Simulation summary

formula  case  theory  remark  result
a-InGaZnO$_4$ at a low density of 4.75 g/cm³  O atom (bonded to 2 In and 1 Ga; 3.52 Å from the defect) at an O vacancy holding one H (charge -1; as H on metal; the missing O was bonded to 3 In; nearest metals In at 2.0 Å, In at 2.6 Å, In at 2.9 Å, Zn at 3.1 Å and In at 3.6 Å)  HSE06 on r2SCAN geometries  such values missed their lab check; a learned potential made the glass; metals trap two of the electrons, and in HSE06 such forms are almost never as stable as charge +1  quadrupole coupling C_Q of ¹⁷O -4.37 MHz
amorphous oxide of In and Zn in the atomic ratio 2:1  O atom (bonded to 4 In; 2.70 Å from the defect) at interstitial H (charge -1; as H on metal; nearest metals In at 1.8 Å, In at 1.9 Å, Zn at 2.9 Å, In at 3.0 Å and Zn at 3.4 Å)  r²SCAN  such values missed their lab check; a learned potential made the glass; usually not the lowest form at this charge  quadrupole coupling C_Q of ¹⁷O 0.38 MHz; field-gradient asymmetry η 0.78
Ga$_2$O$_3$ (amorphous)  O atom (bonded to 3 Ga; 2.69 Å from the defect) at an O vacancy (charge 0; the missing O was bonded to 3 Ga; nearest metals Ga at 1.6 Å, Ga at 1.6 Å, Ga at 1.9 Å, Ga at 3.4 Å and Ga at 3.5 Å)  HSE06 on r2SCAN geometries  such values missed their lab check; a learned potential made the glass  quadrupole coupling C_Q of ¹⁷O 6.86 MHz
amorphous oxide of In and Ga in the atomic ratio 1:5  O atom (bonded to 1 In and 2 Ga; to 2 In and 2 Ga without the defect; 3.48 Å from the defect) at an O vacancy holding two H (charge +2; as one H on metal and a hydroxyl; the missing O was bonded to 1 In and 3 Ga; nearest metals Ga at 1.9 Å, Ga at 2.2 Å, Ga at 2.3 Å, In at 2.5 Å and Ga at 3.6 Å)  HSE06 on r2SCAN geometries  such values missed their lab check; a learned potential made the glass  quadrupole coupling C_Q of ¹⁷O 5.41 MHz
a-In–Ga–Zn–O with cation ratio In:Ga:Zn = 1:3:2  O atom (bonded to 3 Ga at 1.88 to 1.90 Å), pristine, quenched model 1  LAK on r2SCAN geometries  such values missed their lab check; a learned potential made the glass  quadrupole coupling C_Q of ¹⁷O 6.05 MHz
a-In–Ga–Zn–O with cation ratio In:Ga:Zn = 2:2:1  O atom (bonded to 2 In and 2 Ga at 1.90 to 2.28 Å), pristine, quenched model 6  r²SCAN  such values missed their lab check; a learned potential made the glass  quadrupole coupling C_Q of ¹⁷O 2.78 MHz; field-gradient asymmetry η 0.76
amorphous oxide of In and Ga in the atomic ratio 3:1  O atom (bonded to 1 In and 2 Ga; 2.84 Å from the defect) at an O vacancy (charge 0; the missing O was bonded to 2 In and 1 Ga; nearest metals Ga at 1.6 Å, In at 2.0 Å, In at 2.2 Å, Ga at 3.0 Å and In at 3.5 Å)  r²SCAN  such values missed their lab check; a learned potential made the glass  quadrupole coupling C_Q of ¹⁷O 6.40 MHz; field-gradient asymmetry η 0.33
amorphous In-Ga-Zn oxide (In:Ga:Zn = 4:2:3)  O atom (bonded to 2 In and 2 Zn; 2.87 Å from the defect) at an O vacancy holding one H (charge -1; as H on metal; the missing O was bonded to 3 In and 1 Zn; nearest metals In at 1.9 Å, In at 2.2 Å, In at 2.2 Å, In at 2.4 Å and Zn at 2.9 Å)  LAK on r2SCAN geometries  such values missed their lab check; a learned potential made the glass; it may ionize in a larger cell; metals trap two of the electrons, and in HSE06 such forms are almost never as stable as charge +1; the sign means little, as η is near 1  quadrupole coupling C_Q of ¹⁷O -2.34 MHz
a-In–Ga–Zn–O with cation ratio In:Ga:Zn = 2:1:1  O atom (bonded to 3 In and 1 Zn at 2.02 to 2.21 Å), pristine, quenched model 1  r²SCAN  such values missed their lab check; a learned potential made the glass  quadrupole coupling C_Q of ¹⁷O 1.98 MHz; field-gradient asymmetry η 0.43
a-In–Ga–Zn–O with cation ratio In:Ga:Zn = 5:1:3  O atom (bonded to 2 In, 1 Ga and 1 Zn; 2.96 Å from the defect) at an O vacancy (charge 0; the missing O was bonded to 1 Ga and 2 Zn; nearest metals Ga at 1.6 Å, Zn at 1.7 Å, Zn at 1.7 Å, Zn at 3.0 Å and Zn at 3.2 Å)  r²SCAN  such values missed their lab check; a learned potential made the glass  quadrupole coupling C_Q of ¹⁷O 1.79 MHz; field-gradient asymmetry η 0.68
a-In–Ga–Zn–O with cation ratio In:Ga:Zn = 1:1:4  O atom (bonded to 2 In, 1 Ga and 1 Zn at 1.91 to 2.20 Å), pristine, quenched model 3  LAK on r2SCAN geometries  such values missed their lab check; a learned potential made the glass  quadrupole coupling C_Q of ¹⁷O 1.59 MHz
amorphous In-Ga oxide (In:Ga = 1:1)  O atom (bonded to 2 In and 1 Ga; 3.11 Å from the defect) at an O vacancy holding one H (charge +1; as H on metal; the missing O was bonded to 4 In; nearest metals In at 2.2 Å, In at 2.3 Å, In at 2.4 Å, In at 2.5 Å and In at 3.7 Å)  HSE06 on r2SCAN geometries  such values missed their lab check; a learned potential made the glass  quadrupole coupling C_Q of ¹⁷O 6.27 MHz
amorphous Ga-Zn oxide (Ga:Zn = 1:5)  O atom (bonded to 4 Zn; 3.00 Å from the defect) at an O vacancy holding one H (charge -1; as H on metal; the missing O was bonded to 1 Ga and 2 Zn; nearest metals Zn at 1.8 Å, Zn at 2.1 Å, Zn at 2.7 Å, Zn at 2.7 Å and Ga at 2.9 Å)  HSE06 on r2SCAN geometries  such values missed their lab check; a learned potential made the glass; metals trap two of the electrons, and in HSE06 such forms are almost never as stable as charge +1  quadrupole coupling C_Q of ¹⁷O 1.33 MHz
a-In–Ga–Zn–O with cation ratio In:Ga:Zn = 3:2:1  O atom (bonded to 2 In, 1 Ga and 1 Zn; 2.86 Å from the defect) at an O vacancy holding one H (charge +1; as H on metal; the missing O was bonded to 2 In and 1 Zn; nearest metals In at 1.9 Å, Zn at 2.3 Å, In at 2.6 Å, Ga at 2.9 Å and Ga at 3.3 Å)  HSE06 on r2SCAN geometries  such values missed their lab check; a learned potential made the glass; includes a lasting rearrangement of the glass  quadrupole coupling C_Q of ¹⁷O 1.80 MHz
a-In–Ga–Zn–O with cation ratio In:Ga:Zn = 1:1:2  O atom (bonded to 1 In, 1 Ga and 1 Zn; 3.76 Å from the defect) at interstitial H (charge -1; as a hydroxyl; nearest metals Zn at 2.3 Å, Zn at 2.4 Å, In at 2.5 Å, Zn at 2.8 Å and Zn at 3.1 Å)  HSE06 on r2SCAN geometries  such values missed their lab check; a learned potential made the glass; metals trap two of the electrons, and in HSE06 such forms are almost never as stable as charge +1  quadrupole coupling C_Q of ¹⁷O 3.88 MHz
amorphous oxide of In and Zn in the atomic ratio 1:3  O atom (bonded to 4 Zn at 1.94 to 2.15 Å), pristine, quenched model 2  r²SCAN  such values missed their lab check; a learned potential made the glass  quadrupole coupling C_Q of ¹⁷O -1.79 MHz; field-gradient asymmetry η 0.49
In$_2$O$_3$ (amorphous)  O atom (bonded to 4 In; 2.78 Å from the defect) at interstitial H (charge -1; as H on metal; nearest metals In at 1.9 Å, In at 1.9 Å, In at 2.6 Å, In at 2.6 Å and In at 3.8 Å)  LAK on r2SCAN geometries  such values missed their lab check; a learned potential made the glass; usually not the lowest form at this charge  quadrupole coupling C_Q of ¹⁷O -2.35 MHz
amorphous oxide of In and Ga in the atomic ratio 2:1  O atom (bonded to 1 In and 2 Ga at 1.84 to 2.13 Å), pristine, quenched model 2  HSE06 on r2SCAN geometries  such values missed their lab check; a learned potential made the glass  quadrupole coupling C_Q of ¹⁷O 5.74 MHz
a-In–Ga–Zn–O with cation ratio In:Ga:Zn = 1:4:1  O atom (bonded to 2 Ga and 1 Zn; 3.30 Å from the defect) at an O vacancy holding one H (charge +1; as H on metal; the missing O was bonded to 3 Ga; nearest metals Ga at 1.8 Å, Ga at 2.0 Å, Ga at 2.2 Å, Ga at 3.1 Å and Zn at 3.1 Å)  HSE06 on r2SCAN geometries  such values missed their lab check; a learned potential made the glass  quadrupole coupling C_Q of ¹⁷O 5.67 MHz
amorphous oxide of Ga and Zn in the atomic ratio 1:1  O atom (bonded to 2 Ga and 1 Zn at 1.86 to 1.92 Å), pristine, quenched model 2  r2SCAN with semicore states  such values missed their lab check; a learned potential made the glass  quadrupole coupling C_Q of ¹⁷O 5.24 MHz
amorphous In-Zn oxide (In:Zn = 1:1)  O atom (bonded to 3 In and 1 Zn; 2.89 Å from the defect) at an O vacancy holding two H (charge 0; as two H on metals; the missing O was bonded to 4 In; nearest metals In at 2.1 Å, In at 2.1 Å, In at 2.3 Å, In at 2.5 Å and In at 3.5 Å)  r²SCAN  such values missed their lab check; a learned potential made the glass; includes a lasting rearrangement of the glass  quadrupole coupling C_Q of ¹⁷O 1.37 MHz; field-gradient asymmetry η 0.59
a-In–Ga–Zn–O with cation ratio In:Ga:Zn = 4:1:1  O atom (bonded to 2 In, 1 Ga and 1 Zn at 1.92 to 2.53 Å), pristine, quenched model 4  r2SCAN with semicore states  such values missed their lab check; a learned potential made the glass  quadrupole coupling C_Q of ¹⁷O 2.94 MHz
amorphous In-Ga-Zn oxide (In:Ga:Zn = 1:2:1)  O atom (bonded to 2 In, 1 Ga and 1 Zn at 1.86 to 2.24 Å), defect-free, quenched sample 2  LAK on r2SCAN geometries  such values missed their lab check; a learned potential made the glass; the sign means little, as η is near 1  quadrupole coupling C_Q of ¹⁷O 2.46 MHz
a-In–Ga–Zn–O with cation ratio In:Ga:Zn = 5:1:6  O atom (bonded to 3 In and 2 Zn at 2.10 to 2.29 Å), pristine, quenched model 4  LAK on r2SCAN geometries  such values missed their lab check; a learned potential made the glass  quadrupole coupling C_Q of ¹⁷O -1.28 MHz